First-principles data

formula	system	theory	shortest bond length S-H [Å]	longest bond length S-H [Å]	bond length S-Hf (to the surface) [Å]	shortest hydrogen-bond length from H to its acceptor (donated to O) [Å]	height above the adsorbate-free surface's top heavy atom [Å]
hydroxylated m-HfO2(001) slab with 7.6 bridge-bonded OH per nm² of surface	S atom (bonded to 2 H, and to Hf of the surface; donating 2 H bonds to O) of intact adsorbed H2S, coverage 0.95 × 10¹⁴ cm⁻²	r²SCAN+rVV10	1.35	1.36	2.87	2.07	1.5